DFT results

formula; symmetry; case; theory; remark; result
alpha′-CoFe; -; (001) biaxial strain, ε = -3.6%; DFT-PBEsol; without LO-TO splitting; highest-frequency Γ mode without LO–TO splitting 261 cm⁻¹
ordered VS1.5Se0.5; P3m1; -; PBE+D3(BJ); -; magnetic moment per atom 0.26 μB per atom